Calculated properties

Compound  Case  Method  Remark  ΔE‡ (from the adsorbed state) [eV]  Transition-state energy relative to the separated reactants [eV]
β-Si3N4(0001) with 6.0 OH and 6.0 NH per nm²  reaction Ru(chd)(CO)3 → Ru(chd)(CO)2* + CO (Ru(chd)(CO)3 = tricarbonyl(1,3-cyclohexadiene)ruthenium), 1.50 nm² cell  optB88-vdW//r²SCAN+rVV10  r2SCAN+rVV10 missed its lab check on barriers; the slab has a lower form  1.46  0.68